At the r2SCAN meta-GGA level, orthorhombic intermetallic Y5Zr3 (Cmmm) shows an enthalpy of formation of 0.2 eV per atom. At the r²SCAN+U level, orthorhombic cesium cerium indium bromide Cs2CeInBr6 (Pmmn) shows an enthalpy of formation of -1.9 eV per atom. At the r2SCAN meta-GGA level, K2Mg2PoO6 (C2/m) shows an enthalpy of formation of -1.9 eV per atom. According to r2SCAN meta-GGA, NaAgMgF4 (Imma) has an enthalpy of formation of -2.8 eV per atom. At the r2SCAN meta-GGA level, hexagonal holmium cobalt boride Ho3Co11B4 (P6/mmm) shows an enthalpy of formation of -0.3 eV per atom. At the r2SCAN meta-GGA level, hexagonal calcium palladium telluride CaPdTe (P6_3/mmc) shows an enthalpy of formation of -1.2 eV per atom. According to r2SCAN meta-GGA, AgZn6Ga8 (R-3) has an enthalpy of formation of 0.1 eV per atom. According to r²SCAN+U, Ag6Cu3F14 (P1) has an enthalpy of formation of -1.5 eV per atom. According to r2SCAN meta-GGA, TiMoSi (Pnma) has an enthalpy of formation of -0.7 eV per atom. According to r2SCAN meta-GGA, hexagonal protactinium copper germanide PaCuGe (P-6m2) has an enthalpy of formation of -0.4 eV per atom. According to r2SCAN meta-GGA, hexagonal rubidium magnesium beryllium fluoride RbMgBe3F9 (P-6c2) has an enthalpy of formation of -3.6 eV per atom. According to r²SCAN+rVV10, trigonal lead bismuth telluride Pb5Bi2Te8 (P-3m1) has an enthalpy of formation of -0.4 eV per atom. At the r2SCAN meta-GGA level, Ti3NbC2As2 (P3m1) shows an enthalpy of formation of -1.0 eV per atom. According to r²SCAN+U, orthorhombic Mn3OF5 (Cmmm) has an enthalpy of formation of -2.7 eV per atom. According to r²SCAN+rVV10, C3H4AgN3 (Pna21) has an enthalpy of formation of 0.0 eV per atom. According to r2SCAN meta-GGA, PaGeO4Br (C2/m) has an enthalpy of formation of -2.6 eV per atom. At the r²SCAN+rVV10 level, triclinic C8H16Cl2O4Pu (P-1) shows an enthalpy of formation of -0.6 eV per atom. At the r2SCAN meta-GGA level, La3RhCu (P21/c) shows an enthalpy of formation of -0.4 eV per atom. At the r²SCAN+rVV10 level, rhombohedral cesium rubidium gold bromide CsRbAuBr (R3m) shows an enthalpy of formation of -1.1 eV per atom. At the r2SCAN meta-GGA level, hexagonal titanium copper aluminum carbide Ti4CuAlC2 (P-6m2) shows an enthalpy of formation of -0.6 eV per atom. According to r²SCAN+rVV10, rhombohedral rubidium thulium indium iodide Rb2TmInI6 (R-3) has an enthalpy of formation of -1.4 eV per atom. According to r2SCAN meta-GGA, tetragonal intermetallic HfZr3Ni2 (P4mm) has an enthalpy of formation of -0.2 eV per atom. At the r2SCAN meta-GGA level, orthorhombic intermetallic BaIrIn3 (Pnma) shows an enthalpy of formation of -0.5 eV per atom. At the r2SCAN meta-GGA level, PtZnSn (F-43m) shows an enthalpy of formation of -0.5 eV per atom. At the r²SCAN+rVV10 level, triclinic C8H17N5O2 (P-1) shows an enthalpy of formation of -0.3 eV per atom. At the r2SCAN meta-GGA level, tetragonal lanthanum nickel ruthenium silicide La4Ni3RuSi4 (P-4m2) shows an enthalpy of formation of -0.7 eV per atom. At the r2SCAN meta-GGA level, monoclinic rubidium barium actinium oxide Rb3BaAc2O6 (C2/m) shows an enthalpy of formation of -2.4 eV per atom. At the r²SCAN+U+rVV10 level, cubic Na6FeBr6Cl2 (Fm-3m) shows an enthalpy of formation of -1.7 eV per atom. According to r2SCAN meta-GGA, rhombohedral yttrium titanium tin oxide Y4Ti3SnO14 (R-3m) has an enthalpy of formation of -3.4 eV per atom. At the r2SCAN meta-GGA level, Sc7As3 (P63mc) shows an enthalpy of formation of -1.0 eV per atom. At the r²SCAN+rVV10 level, triclinic PdTe2Se4I2 (P-1) shows an enthalpy of formation of -0.1 eV per atom. At the r²SCAN+rVV10 level, triclinic potassium silver ruthenium bromide KAg2RuBr8 (P-1) shows an enthalpy of formation of -0.6 eV per atom.